- reaction hfac* + HI* → Hhfac* + I* on Rh(111), Hhfac: hexafluoroacetylacetone (enol), hfac: hexafluoroacetylacetonate: harmonic transition-state theory on RPBE//rev-vdW-DF2 (remark: a lower minimum lies just before the saddle) log10 of the forward rate constant in s⁻¹ (200 °C, per site at unit coverages) 10.9, log10 of the forward rate constant in s⁻¹ (300 °C, per site at unit coverages) 11.0, log10 of the forward rate constant in s⁻¹ (400 °C, per site at unit coverages) 11.1
- shorted FeCAP made of (001)-oriented Pca21 HfO2 and Pt(111) electrodes, 8 cation monolayers, single-domain state, abrupt contacts to face-centred cubic Pt strained onto the film, P defined relative to centrosymmetric cubic fluorite: TASK on r2SCAN+rVV10 geometries (remark: the same calculation in HSE06 missed its lab check; the electrode is strained by up to 6.2%; an electrode reconstructed) electron barrier (interface that the polarization points away from) 3.70 eV, electron barrier (interface that the polarization points toward) 3.98 eV, hole barrier (interface that the polarization points away from) 2.16 eV, hole barrier (interface that the polarization points toward) 1.88 eV
- low-cristobalite SiO2 (101) facet terminated by single silanols at 4.9/nm², Hf atom (in C6H18HfN3; bonded to 3 N, and to 2 O of the surface) of the adsorbed product of the step O-Hf(NEtMe)3* + NH3 → O-Hf(NH2)(NEtMe)2* + HNEtMe (earlier: Hf(NEtMe)4 binds at O-H and loses NEtMe as HNEtMe), surface coverage 0.61 nm⁻²: PBEsol ΔSCF on r2SCAN+rVV10 geometries (remark: not checked against measurements; the product may have lower forms; less sure for a transition metal in a compound) core-level Hf 4f7/2 binding-energy shift (relative to Hf bonded to 4 N in gaseous Hf(NEtMe)4) 0.87 eV
- amorphous In-Ga-Zn oxide (In:Ga:Zn = 4:1:1), O atom (bonded to 4 In; 2.94 Å from the defect) at an O vacancy holding two H (charge +2; as one H on metal and a hydroxyl; the missing O was bonded to 3 In and 1 Zn; nearest metals Zn at 1.9 Å, In at 2.1 Å, In at 2.2 Å, In at 2.4 Å and In at 3.6 Å): LAK on r2SCAN geometries (remark: such values missed their lab check; a learned potential made the glass) quadrupole coupling C_Q of ¹⁷O 1.80 MHz
- gas-phase dissociative ionization e⁻ + ReO2(NMe2) → ReO2 + NMe2⁺ + 2 e⁻: ωB97M-V//ωB97X-D3(BJ) (remark: not checked against measurements; a ground state's spin is unsure; the ion is taken intact, though it has a lower isomer) thermochemical threshold energy at 0 K 13.27 eV
- alpha-Al2O3 (space group R-3c), F_O–V_Al complex, charge -1, spin 1/2, about C1 symmetry, nucleus: O with 4 Al at 1.86 to 2.08 Å, 2.3 Å from the atom with the most spin: HSE isotropic ¹⁷O hyperfine coupling a -31.8 MHz, axial ¹⁷O hyperfine coupling b (A∥ = a + 2b) -21.8 MHz, quadrupole coupling eQVzz/h of ¹⁷O 3.29 MHz, field-gradient asymmetry η 0.64, net spin on the atom (in its Voronoi cell) 0.124 electrons, net s spin on the atom (in its PAW sphere) 0.005 electrons
- gaseous NCl2, name: nitrogen dichloride: ωB97M-V//ωB97X-D3(BJ) change in the cation's energy on relaxing from the neutral's geometry -0.24 eV, change in the anion's energy on relaxing from the neutral's geometry (the anion is in loosely held pieces) -0.44 eV
- gas-phase reaction Ta(NtBu)(NEt2)3 → Ta(NtBu)H(NEt2)2 + EtN=CHMe: ωB97M-V//PBE0-D3(BJ) (remark: not checked against measurements) activation enthalpy at 298 K (one step) 166.2 kJ/mol, Gibbs energy of activation at 298 K and 1 bar (one step) 172 kJ/mol, Gibbs energy of activation at 500 K and 1 bar (one step) 175 kJ/mol, Gibbs energy of activation at 700 K and 1 bar (one step) 176 kJ/mol
- ZnGaInO4 (space group P2/m), Sn_Ga–O_i complex, Ga and Zn ordered in rows, charge -1, Cs symmetry, atom: the defect's O, with 2 Zn and 1 Sn as neighbours: r²SCAN (remark: further local modes may be missing) single-atom (Einstein) wavenumber (stiffest axis, with all other atoms held) 753 cm-1, single-atom (Einstein) wavenumber (middle axis, with all other atoms held) 683 cm-1, single-atom (Einstein) wavenumber (softest axis, with all other atoms held) 263 cm-1
- gas-phase dissociative ionization e⁻ + Hf(NMe2)2 → Hf(NMe2) + NMe2⁺ + 2 e⁻: r2SCAN-D4//ωB97X-D3(BJ) (remark: not checked against measurements; a ground state's spin is unsure; the ion is taken intact, though it has a lower isomer) thermochemical threshold energy at 0 K 12.30 eV
- bare Si(100), with buckled dimers (p(2×2)), Si atom (bonded to 2 Cl, and to 2 Si of the surface) of intact adsorbed SiCl2, coverage 0.85 per nm²: PBEsol ΔSCF on r2SCAN+rVV10 geometries (remark: not checked against measurements; at best metastable, as a reacted form is lower) core-level Si 2p3/2 binding-energy shift (relative to Si bonded to 2 Cl in gaseous SiCl2) -3.23 eV
- aqueous cleavage of the Al-O bond of [Al(OH)(H2O)4-OH2]²⁺ by water, pure water, 3 explicit water molecules added, exchange of coordinated water with solvent: DLPNO-CCSD(T)/CBS//B3LYP-D4 plus ωB97M-V/SMD solvation (remark: this method missed its lab check; continuum solvation is poor at so high a charge) Gibbs energy of the reactant complex relative to the separated reactants (25 °C) -12.3 kJ/mol, Gibbs energy of the transition state relative to the separated reactants (Al-O breaks, 25 °C) 16.8 kJ/mol, Gibbs energy of the product complex relative to the separated reactants (25 °C) -14.5 kJ/mol
- reaction Mo((CH3)3CN)2(N(CH3)2)2* → Mo((CH3)3CN)2(CH3NCH2)(N(CH3)2)* + H* on Mo(110) precovered with 9.1 NH per nm², supercell area of 1.75 nm²: harmonic transition-state theory on r2SCAN+rVV10//rev-vdW-DF2 (remark: the same calculation in rev-vdW-DF2 missed its lab check on clean surfaces' barriers; the layer rearranges into a higher form than its reference, and a lower one may exist; may be too fast, as any rise to the separated fragments isn't counted) log10 of the reaction probability per collision from the gas (300 °C, if the layer doesn't block it) -5.3
- hexagonal MgB2, r2SCAN-optimized geometry: r²SCAN mean Fermi velocity 9.58 ×10⁵ m/s
- SiOCN (amorphous, 11 at% H, model formula Si40O40N18C10H14), one He atom, lowest-energy solute site in one amorphous cell, centred 2.88 Å from the nearest atom of the solute-free host, minimum solute–host separation r(He–H) = 2.87 Å: r2SCAN+rVV10 (remark: not checked against measurements; the glass is a bond-switching model) solution energy (from the free gas, negative if bound) -0.04 eV, zero-point correction to the solution energy 0.01 eV
- zinc blende GaP (space group F-43m), point defect V_P, charge 0, spin 1/2, about Cs symmetry, nucleus: P with 4 Ga at 2.35 to 2.37 Å, 2.36 Å from the atom with the most spin, mean of 2 alike: PBEsol on HSE06 geometries (remark: this charge is never the stable one) net spin on the atom (in its Voronoi cell) 0.033 electrons
- gas-phase ion-pair formation e⁻ + ZnEt(NEt2) → ZnEt⁻ + NEt2⁺ (rearranged) + e⁻: PBE0-D3(BJ)//ωB97X-D3(BJ) (remark: not checked against measurements) thermochemical threshold energy at 0 K 7.32 eV
- Nb2N (space group P-31m), H_i migration, tunneling neglected, fastest direction, which lies in the (001) plane, at 1 bar H2, assuming a dilute solution and no compound formation: r2SCAN+rVV10 + harmonic transition-state theory on rescaled r2SCAN geometries and vibrations (remark: not checked against measurements; reaching this path from the most stable site may cost more) log10 of the permeability in atoms/(m s) (100 °C) 12.3, log10 of the permeability in atoms/(m s) (400 °C) 15.2, log10 of the permeability in atoms/(m s) (800 °C) 16.5
- first intermediate in the aqueous oxidation of the Si-Si bond of Si(OH)3-SiH3 (a cluster model of silicon) by H2O2 with HCl, 3 further explicit waters, etchant at 1 mol/L, its parts already together, multistep oxidation; at this point: adduct: ωB97M-V/SMD//B3LYP-D4 Si-Si Wiberg bond order (bond to the leaving group) 0.90, intrinsic atomic orbital charge on the central Si 1.50 e, intrinsic atomic orbital charge on the leaving Si 0.31 e
- bond-breaking step that turns adsorbed SiCl2F into adsorbed SiClF plus chlorine adatom on Ni/Si-terminated NiSi(111): rev-vdW-DF2 (remark: not checked against measurements) reaction energy (each species adsorbed separately) -0.55 eV
- pristine NiAl (110) facet, Ti atom (bonded to 4 Br, and to Ni of the surface) of intact adsorbed TiBr4, surface coverage 1.08 nm⁻²: PBEsol ΔSCF on r2SCAN+rVV10 geometries (remark: not checked against measurements; less sure for a transition metal in a compound) core-level Ti 2p3/2 binding-energy shift (relative to Ti bonded to 4 Br in gaseous TiBr4, after adding the adsorbate-free surface's work function) -4.06 eV
- Si-doped GaAs (F-43m, 6.9×10²⁰ cm⁻³, 3.12% of Ga sites substituted), non-SOC calculation, ordered array of neutral impurities, host at its undoped r2SCAN lattice constants: r²SCAN (remark: not checked against measurements; the sampled k-points may miss some valleys) Fermi level above the conduction band edge 0.722 eV
- wurtzite CdS (space group P63mc), interstitial Ru: G0W0@r2SCAN + r2SCAN+rVV10 relaxation energies (remark: a lower state may be missing; less sure for a partly filled d or f shell; a charge may not be stable; an unsure finite-size correction; not converged with the cell's size; not checked against measurements) transition level above valence band (+3/+2) 0.22 eV
- HfO2/SiO2 on Si(001) (model 2), Si dangling bond (backed by two Si and one O) (charge -1; 0.2 Å into the Si from the Si/SiO2 interface at the channel's upper face; nearest its centre are Si at 0.0 Å, O at 1.7 Å and Si at 2.4 Å) in a stack: PBEsol on HSE06 geometries (remark: atoms' shifts narrowly missed their lab check; one small model of the interface) initial-state Si 2p binding-energy shift caused by the defect (one atom 3.8 Å from the defect's centre) -0.35 eV, initial-state Si 2p binding-energy shift caused by the defect (mean over 4 atoms 4.0 Å from the defect's centre) -0.32 eV, initial-state O 1s binding-energy shift caused by the defect (one atom 4.0 Å from the defect's centre, the lower in value of 2 sorts there) -0.24 eV, initial-state O 1s binding-energy shift caused by the defect (one atom 4.0 Å from the defect's centre, the higher in value of 2 sorts there) -0.04 eV, initial-state O 1s binding-energy shift caused by the defect (one atom 4.2 Å from the defect's centre, the 3rd highest in value of 3 sorts there) -0.29 eV, initial-state O 1s binding-energy shift caused by the defect (one atom 4.2 Å from the defect's centre, the 2nd highest in value of 3 sorts there) -0.17 eV